DFT results

Formula & Case & Theory & Remark & Result \\
\hline
amorphous InGaZnO4 cooled from the melt at 3 K/ps & In atom (bonded to 6 O at 2.11 to 2.45 Å), sample 8, generated by quenching, no defect introduced & r2SCAN with semicore states & such values missed their lab check, which had only other elements; a learned potential made the glass & ¹¹⁵In quadrupolar coupling constant C_Q 243 MHz \\
amorphous In-Ga-Zn oxide (In:Ga:Zn = 4:1:1) & In atom (neighbours O at 2.05, 2.15, 2.17 and 2.30 Å; H at 1.86 Å; nearest metal Zn at 3.42 Å; 1.86 Å from the defect) at an O vacancy holding one H (charge +1; as H on metal; the missing O was bonded to 2 In and 1 Ga; nearest metals In at 2.0 Å, In at 2.2 Å, Ga at 2.9 Å, In at 3.3 Å and In at 3.9 Å) & DFT (r2SCAN) & such values missed their lab check, which had only other elements; a learned potential made the glass; includes a lasting rearrangement of the glass & ¹¹⁵In quadrupolar coupling constant C_Q -253 MHz; quadrupolar asymmetry 0.64 \\
amorphous phase of In-Ga-Zn-O with 4:2:3 cation stoichiometry & In atom (bonded to 6 O; 3.67 Å from the defect) at an O vacancy holding one H (charge -1; as H on metal; the missing O was bonded to 2 In and 1 Zn; nearest metals In at 1.7 Å, In at 2.1 Å, Zn at 2.1 Å, In at 3.4 Å and In at 3.5 Å) & HSE06 on r2SCAN geometries & such values missed their lab check, which had only other elements; a learned potential made the glass; metals trap two of the electrons, and in HSE06 such forms are almost never as stable as charge +1; the sign means little, as η is near 1 & ¹¹⁵In quadrupolar coupling constant C_Q 96 MHz \\
amorphous In2O3 & In atom (bonded to 6 O; 3.87 Å from the defect) at an O vacancy holding one H (charge -1; as H on metal; the missing O was bonded to 3 In; nearest metals In at 1.8 Å, In at 1.9 Å, In at 2.2 Å, In at 3.5 Å and In at 3.5 Å) & HSE06 on r2SCAN geometries & such values missed their lab check, which had only other elements; a learned potential made the glass; it may ionize in a larger cell; metals trap two of the electrons, and in HSE06 such forms are almost never as stable as charge +1 & ¹¹⁵In quadrupolar coupling constant C_Q 336 MHz \\
amorphous oxide of In and Ga in the atomic ratio 3:1 & In atom (bonded to 6 O; 3.34 Å from the defect) at interstitial H (charge -1; as a hydroxyl; nearest metals Ga at 2.4 Å, Ga at 2.5 Å, In at 2.7 Å, Ga at 2.8 Å and In at 3.0 Å) & LAK on r2SCAN geometries & such values missed their lab check, which had only other elements; a learned potential made the glass; it may ionize in a larger cell; metals trap two of the electrons, and in HSE06 such forms are almost never as stable as charge +1; includes a lasting rearrangement of the glass & ¹¹⁵In quadrupolar coupling constant C_Q 248 MHz \\
amorphous oxide of In and Zn in the atomic ratio 2:1 & In atom (bonded to 6 O; 3.04 Å from the defect) at interstitial H (charge +1; as a hydroxyl; nearest metals Zn at 2.3 Å, In at 2.6 Å, In at 2.7 Å, In at 2.8 Å and In at 2.8 Å) & LAK on r2SCAN geometries & such values missed their lab check, which had only other elements; a learned potential made the glass & ¹¹⁵In quadrupolar coupling constant C_Q -180 MHz \\
amorphous phase of In-Ga-Zn-O with 2:2:1 cation stoichiometry & In atom (bonded to 5 O at 2.06 to 2.18 Å), sample 1, generated by quenching, no defect introduced & LAK on r2SCAN geometries & such values missed their lab check, which had only other elements; a learned potential made the glass & ¹¹⁵In quadrupolar coupling constant C_Q 158 MHz \\
amorphous phase of In-Ga-Zn-O with 5:1:6 cation stoichiometry & In atom (bonded to 5 O; 3.37 Å from the defect) at interstitial H (charge -1; as H on metal; nearest metals In at 1.8 Å, Zn at 2.2 Å, Zn at 2.5 Å, Zn at 3.2 Å and In at 3.3 Å) & LAK on r2SCAN geometries & such values missed their lab check, which had only other elements; a learned potential made the glass; usually not the lowest form at this charge & ¹¹⁵In quadrupolar coupling constant C_Q 212 MHz \\